Simulation summary

Task: estimate the r2SCAN result for Ta2Pt2AlIn (space group #115).
Answer: direction-averaged hole mass m_h (harmonic mean) 0.224 m_0, VRH shear modulus G 81.20 GPa, VRH-averaged elastic modulus E 212.1 GPa, mixing energy relative to TaPtAl and TaPtIn in the F-43m structure 4.000 meV/atom, Voigt-Reuss-Hill Poisson ratio ν_VRH 0.306 and longitudinal sound velocity v_l (polycrystalline) 4.748 km/s

Task: estimate the r2SCAN result for Se substituting for Ge in α-PbO2-type GeO2 (space group Pbcn) (1 in 8).
Answer: substitution energy E_sub 5.23 eV

Q: What does OFR2 give for Te incorporated on the P sublattice (site 4 of 4) in Ga6P4AsSb (space group #156) (1 in every 16 substituted)?
A: The theoretical energy separation between the highest filled and lowest empty states is 0.000 eV.

Q: What does r2SCAN give for BaMgGe (space group #62)?
A: The heat of formation is -0.59 eV per atom.

Q: What does r2SCAN give for Ta2MoMn(110) surface (space group #123) (slab thickness = 11.0 Å)?
A: The theoretical bandgap is 0.00 eV.

Task: estimate the HSE06 result for neutral antisite Ta on the Fe sublattice in Ta4FeCo (space group #97) (24-atom supercell, elemental reference states) (remark: doubtful: it includes the strain energy of another functional's geometry).
Answer: defect formation enthalpy ΔH_f 0.93 eV

Q: What does LDA give for Ti2Se(100) surface (space group #12) (slab thickness = 6.9 Å) (remark: doubtful: it includes the strain energy of another functional's geometry)?
A: The surface energy γ is 1.11 J/m².

Q: What does r2SCAN give for ZrNi5Al4(110) surface (space group #123) (slab thickness = 4.1 Å)?
A: The surface energy γ is 1.68 J/m².

Q: What does PBEsol give for Cs2TeCl4Br2 (space group #139)?
A: The direction-averaged hole mass m_h (harmonic mean) is 1.460 m_0, the VRH shear modulus G is 6.17 GPa, the VRH-averaged elastic modulus E is 15.57 GPa, the C11 is 19.76 GPa and the C12 is 5.43 GPa.

Q: What does r²SCAN+rVV10 give for Al substituting for Ni in Ni3N (space group P6322) (1 in 18)?
A: The electronic DOS in a window of about ±0.4 eV centered on the Fermi energy is 0.545 states/eV per atom.

Task: estimate the r2SCAN result for the (10-10) surface of Sn2GeSi (space group P-3m1) (14.6 Å film, hydrogen-capped).
Answer: slab thickness between the outermost non-H nuclei 12.76 Å and closest contact distance among atoms other than hydrogen 2.429 Å

Q: What does PET-MAD-S 1.6 (machine-learned potential) give for Zn incorporated on the Sn sublattice in Cu3Au-type Ni3Sn (1 in every 8 substituted)?
A: The substitution energy E_sub is 0.16 eV.

Q: What does HSE12s give for the (010) surface of TiAlNb2C4 (space group C2/m) (4.6 Å film)?
A: The vacuum work function is 4.35 eV.

Q: What does PBEsol give for B incorporated on the Al sublattice in WAlO4 (space group #12) (1 in every 8 substituted) (remark: doubtful: the cell isn't fully relaxed)?
A: The theoretical maximum gap around the Fermi energy is 0.789 eV and the theoretical energy separation between the highest filled and lowest empty states is 0.789 eV.

Q: What does r²SCAN+D3(BJ)-ATM give for MgCu2Zn4 (space group I4/mmm)?
A: The electronic DOS in a window of about ±0.4 eV centered on the Fermi energy is 0.281 states/eV per atom.

Q: What does LDA give for V2W (space group Fd-3m)?
A: The electronic DOS in a window of about ±0.4 eV centered on the Fermi energy is 0.705 states/eV per atom.

Task: estimate the PBEsol result for RaAgSF (space group P4/nmm).
Answer: effective mass of electrons 0.26 m_0

Task: estimate the PBEsol result for YAgSe2 (space group #164).
Answer: direction-averaged hole mass m_h (harmonic mean) 0.279 m_0

Q: What does HSE06 give for Ge incorporated on the As sublattice in Ga4As3Bi (space group #215) (1 in every 12 substituted)?
A: The theoretical energy separation between the highest filled and lowest empty states is 0.000 eV.

Task: estimate the rVV10 result for Zr3S2Se4 (space group C2/m).
Answer: lowest zone-center optical phonon frequency (negative if imaginary) 54.44 cm⁻¹

Task: estimate the HSE06 result for the (10-10) surface of Mg2Tl (space group P-62m) (14.1 Å film).
Answer: theoretical bandgap 0.00 eV

Task: estimate the PET-OMat-S+D3(BJ) (machine-learned potential) result for RbSrSb (space group #129).
Answer: heat of formation -0.75 eV per atom

Q: What does PBEsol give for Y incorporated on the Sr sublattice in SrMg6Al2 (space group #123) (1 in every 4 substituted)?
A: The substitution energy E_sub is 0.02 eV.

Task: estimate the r2SCAN result for Cd4HgSe2Te3 (space group #160).
Answer: effective mass of electrons 0.05 m_0